Computed values

DFT-r2SCAN predicts that the a-HfO2–largely disordered AlZn interface, with 2 interfacial O atoms per nm² (remark: a learned potential made the glass; this method failed its lab check) has an effective work function of 3.642 eV.